{"compound": "Ag2AsOF5", "space_group": "Imm2", "system": "-1% biaxial strain in the (001) plane", "method": "HSE06", "calculated smallest valence-to-conduction band gap at the same k-point [eV]": 3.316, "median ħω of optical transitions [eV]": 13.09, "strain energy [meV/atom]": 0.874, "mean in-plane stress (negative in compression) [GPa]": -0.575}
{"compound": "cubic Ge1 Ir1 Mn1 Zr1", "space_group": "F4̄3m", "method": "MS2", "harmonic mean of the directional hole effective masses [m_0]": 0.345}
{"compound": "tetragonal Ge1 Mn2 Se4", "space_group": "I4̄2m", "system": "-2.4% uniaxial strain along [001], other dimensions held", "method": "PBEsol", "electron effective mass [m_0]": 0.80}
{"compound": "tetragonal Pd8 Zr1", "space_group": "I4/mmm", "system": "at 8 GPa", "method": "PET-MAD-S 1.6 (machine-learned potential)", "V/N [Å3/atom]": 14.8}
{"compound": "Ta4Ir3", "space_group": "P6/mmm", "system": "on the lattice of Ta4Co3", "method": "HSE06", "DOS within ~0.2 eV of EF [states/eV per atom]": 0.456}
{"compound": "orthorhombic Cu1 Nb1 Pd6", "space_group": "Amm2", "system": "+1% biaxial strain in the (010) plane", "method": "PET-OMAD-S (machine-learned potential)", "strain energy [meV/atom]": 2.904, "mean in-plane stress (negative in compression) [GPa]": 3.215}
{"compound": "tetragonal Pd1 Pt5 Zn4", "space_group": "P4/mmm", "method": "LDA", "DOS within ~0.2 eV of EF [states/eV per atom]": 0.439}
{"compound": "orthorhombic Ge1 P2 Zn1", "space_group": "Pmn2₁", "measured": "Ge1 P2 Zn1 (chalcopyrite, I-42d): refractive index = 3.1 (mid-infrared)", "method": "r²SCAN", "lowest photon energy hν with α ≥ 10 μm⁻¹ [eV]": 1.898, "589 nm reflectivity [%]": 36.66, "589 nm refractive index": 3.981, "imaginary part of the refractive index at 589 nm": 0.573, "193 nm refractive index": 1.652, "imaginary part of the refractive index at 193 nm": 2.684}
{"compound": "tetragonal Fe5 Pt2 Rh1", "space_group": "I4/mmm", "system": "-1% biaxial strain in the (001) plane", "method": "PBEsol", "calculated band gap [eV]": 0.00}
{"compound": "orthorhombic Ag1 Sb1 Tl2", "space_group": "Amm2", "method": "MS-PBEl", "remark": "doubtful: it includes the strain energy of another functional's geometry", "formation enthalpy [eV per atom]": 0.07}
{"compound": "Ru6Pt6CuNi3", "space_group": "Fmm2", "method": "BEEF-vdW", "DOS within ~0.4 eV of EF [states/eV per atom]": 1.362}
{"compound": "4H-GeC", "space_group": "P63mc", "system": "-4.5% uniaxial strain along [0001]", "method": "RS-DDH", "calculated band gap [eV]": 2.58}